Calculated properties

1. monoclinic ZrO$_2$, pair made of Hf replacing Zr and F replacing O (HfZr–FO), charge 0, spin 1/2, on the O site with 3 Zr at a mean 2.09 Å, about C1 symmetry, nucleus: O with 4 Zr at 2.14 to 2.28 Å, 2.21 Å from the atom with the most spin: HSE06 ¹⁷O principal hyperfine coupling constant (smallest in magnitude) 6.24 MHz, principal component of A(¹⁷O) with the second-largest magnitude 8.72 MHz, ¹⁷O HFC principal value A$_{ii}$ (greatest in magnitude) -10.8 MHz, core-polarisation term of the isotropic ¹⁷O HFCC 2.82 MHz
2. ordered Hf$_{0.5}$Zr$_{0.5}$O$_2$ in Pc, #7, pair made of an O monovacancy and Ga replacing Hf (VO–GaHf), polar orthorhombic phase, Hf and Zr in alternate (001) planes, charge +2, spin 1/2, on the O site with 2 Hf and 1 Zr at a mean 2.11 Å, about C1 symmetry, nucleus: O with 1 Ga at 2.01 Å, 1 Zr at 2.32 Å and 1 Hf at 2.41 Å, with the most spin: HSE06 ¹⁷O principal hyperfine coupling constant (smallest in magnitude) 74.5 MHz, principal component of A(¹⁷O) with the second-largest magnitude 76.0 MHz, ¹⁷O HFC principal value A$_{ii}$ (greatest in magnitude) -311 MHz, core-polarisation term of the isotropic ¹⁷O HFCC 111 MHz
3. HfO2 in Pca21, interstitial O next to interstitial O, charge +1, spin 1/2, about C1 symmetry, nucleus: O with 1 O at 1.32 Å and 3 Hf at 2.15 to 2.80 Å, part of the defect, 1.32 Å from the atom with the most spin: HSE06 (remark: this charge is never the stable one; the electron may be partly the host's own) ¹⁷O principal hyperfine coupling constant (smallest in magnitude) 26.3 MHz, principal component of A(¹⁷O) with the second-largest magnitude 30.7 MHz, ¹⁷O HFC principal value A$_{ii}$ (greatest in magnitude) -149 MHz, core-polarisation term of the isotropic ¹⁷O HFCC 47.4 MHz
4. MgO, pair made of the H interstitial and N replacing O (H$_{\mathrm{i}}$–N$_{\mathrm{O}}$), charge +1, spin 1/2, about Cs symmetry, nucleus: O with 6 Mg at 2.05 to 2.12 Å, 3.0 Å from the atom with the most spin, mean of 2 alike: HSE06 ¹⁷O principal hyperfine coupling constant (smallest in magnitude) 1.70 MHz, principal component of A(¹⁷O) with the second-largest magnitude 1.75 MHz, ¹⁷O HFC principal value A$_{ii}$ (greatest in magnitude) -4.69 MHz, core-polarisation term of the isotropic ¹⁷O HFCC 1.54 MHz
5. quartz (SiO$_2$) in P3$_2$21, #154, pair made of the Cu interstitial and Hf replacing Si (Cu$_{\mathrm{i}}$–Hf$_{\mathrm{Si}}$), charge 0, spin 1/2, about C1 symmetry, nucleus: O with 2 Si at 1.63 to 1.64 Å and 1 Cu at 2.14 Å, 2.14 Å from the atom with the most spin: HSE06 (remark: this charge is never the stable one) ¹⁷O principal hyperfine coupling constant (smallest in magnitude) -25.2 MHz, principal component of A(¹⁷O) with the second-largest magnitude -25.3 MHz, ¹⁷O HFC principal value A$_{ii}$ (greatest in magnitude) -31.9 MHz, core-polarisation term of the isotropic ¹⁷O HFCC 1.13 MHz
6. sapphire (Al$_2$O$_3$), Rh replacing Al (RhAl), charge -1, spin 1/2, about C1 symmetry, nucleus: O with 3 Al at 1.82 to 1.98 Å and 1 Rh at 2.07 Å, 2.07 Å from the atom with the most spin: HSE06 ¹⁷O principal hyperfine coupling constant (smallest in magnitude) -10.8 MHz, principal component of A(¹⁷O) with the second-largest magnitude -11.0 MHz, ¹⁷O HFC principal value A$_{ii}$ (greatest in magnitude) -18.7 MHz, core-polarisation term of the isotropic ¹⁷O HFCC 1.21 MHz
7. cubic Y$_2$O$_3$, Sb replacing Y (SbY), charge -3, spin 1/2, on the Y site with 6 O at a mean 2.28 Å, about C2 symmetry, nucleus: O with 3 Y at 2.20 to 2.23 Å, 3.26 Å from the atom with the most spin, mean of 2 alike: HSE06 (remark: this charge is never the stable one) ¹⁷O principal hyperfine coupling constant (smallest in magnitude) -9.28 MHz, principal component of A(¹⁷O) with the second-largest magnitude -9.43 MHz, ¹⁷O HFC principal value A$_{ii}$ (greatest in magnitude) -19.1 MHz, core-polarisation term of the isotropic ¹⁷O HFCC 2.52 MHz
8. ZrSiO4 in I41/amd, La on Zr's site next to Y on Zr's site, charge 0, spin 1, about C1 symmetry, nucleus: O with 1 Si at 1.62 Å, 1 Zr at 2.17 Å and 1 Y at 2.62 Å, 6.99 Å from the atom with the most spin: HSE06 (remark: the defect's images may have set the spin's place) ¹⁷O principal hyperfine coupling constant (smallest in magnitude) 22.9 MHz, principal component of A(¹⁷O) with the second-largest magnitude 23.5 MHz, ¹⁷O HFC principal value A$_{ii}$ (greatest in magnitude) -95.2 MHz, core-polarisation term of the isotropic ¹⁷O HFCC 33.4 MHz
9. β-Ga$_2$O$_3$, pair made of Si replacing Ga and Mg replacing Ga (SiGa–MgGa), charge +1, spin 1/2, on the Ga site with 4 O at a mean 1.84 Å and the Ga site with 6 O at a mean 2.00 Å, about C1 symmetry, nucleus: O with 3 Ga at 1.85 to 1.94 Å, 2.72 Å from the atom with the most spin: HSE06 ¹⁷O principal hyperfine coupling constant (smallest in magnitude) -0.54 MHz, principal component of A(¹⁷O) with the second-largest magnitude -0.82 MHz, ¹⁷O HFC principal value A$_{ii}$ (greatest in magnitude) -24.9 MHz, core-polarisation term of the isotropic ¹⁷O HFCC 6.47 MHz